Calculated properties

PBE+D3(BJ) gives Se-site Sb (site 3 of 3) in NbSe3TeW (space group P3m1) (1 of 12 replaced) a unit cell dimension a of 3.410 Å, a lattice parameter c of 12.86 Å, an average nearest-neighbor distance at the 3-coordinate dopant site of 2.747 Å and a relative variation of the volume per atom of 0.107 %. DFT (PBE) gives Al2N5Sc3 (space group Immm) a unit cell dimension a of 3.055 Å, a cell length b of 4.427 Å, a lattice parameter c of 15.27 Å, a density ρ of 4.162 g/cm^3, an average nearest-neighbor distance of 2.121 Å and an average nearest-neighbor distance around Al (CN = 6) of 2.123 Å. DFT (PBE) gives S substituting for Br in K4Br3Cl (space group Pm-3m) (1 in 12) a unit cell dimension a of 6.609 Å, an average nearest-neighbor distance at the 6-coordinate dopant site of 3.288 Å and a relative variation of the volume per atom of -0.144 %. DFT (PBEsol) predicts that ScNbGa2 (space group P4/mmm) has a unit cell dimension a of 2.888 Å, a lattice parameter c of 8.082 Å, a density ρ of 6.830 g/cm^3, an average nearest-neighbor distance of 2.850 Å and a closest atom–atom distance of 2.837 Å.